r²SCAN+U run on Gd₇Mo₇O₃₀ (#148) finished: volumetric mass density = 6.93 g/cm³, decomposition energy (negative if stable) = 39 meV/atom
r²SCAN+rVV10 run on Sr2GaGeO6 (Fm-3m) finished: volumetric mass density = 6.04 g/cm³, decomposition energy (negative if stable) = 91 meV/atom, atomization energy per atom = 5.24 eV atom⁻¹, electronic DOS g(E_F) = 0.36 per eV per atom
DFT (r2SCAN) run on MgNi₃B₂ (#191) finished: volumetric mass density = 6.08 g/cm³, decomposition energy (negative if stable) = 87 meV/atom, atomization energy per atom = 4.98 eV atom⁻¹, electronic DOS g(E_F) = 0.41 per eV per atom
r²SCAN+rVV10 run on GeTe (#166) finished: volumetric mass density = 5.84 g/cm³, decomposition energy (negative if stable) = -36 meV/atom, atomization energy per atom = 3.35 eV atom⁻¹, electronic DOS g(E_F) = 0.03 per eV per atom [experiment: GeTe (R3m): cohesive energy = 589 kJ/mol, or 3.05 eV per atom (heats of formation); GeTe (rhombohedral, R3m): density = 6.19 g/cm³]
DFT (r2SCAN) run on Sn₂Bi (#166) finished: volumetric mass density = 6.76 g/cm³, atomization energy per atom = 2.90 eV atom⁻¹, electronic DOS g(E_F) = 0.08 per eV per atom
r²SCAN+rVV10 run on PbTe (#194) finished: volumetric mass density = 8.07 g/cm³, decomposition energy (negative if stable) = 21 meV/atom, atomization energy per atom = 3.27 eV atom⁻¹ [experiment: PbTe (Fm-3m): density = 8.16 g/cm³ (300 K), cohesive energy = 465 kJ/mol (heats of formation)]
DFT (r2SCAN) run on Y₅Ru₂Bi (#140) finished: volumetric mass density = 6.88 g/cm³, decomposition energy (negative if stable) = 23 meV/atom, atomization energy per atom = 4.95 eV atom⁻¹, electronic DOS g(E_F) = 0.86 per eV per atom
r²SCAN+rVV10 run on TlTaW₂Se₆ (#189) finished: volumetric mass density = 8.24 g/cm³, decomposition energy (negative if stable) = 6 meV/atom, atomization energy per atom = 5.02 eV atom⁻¹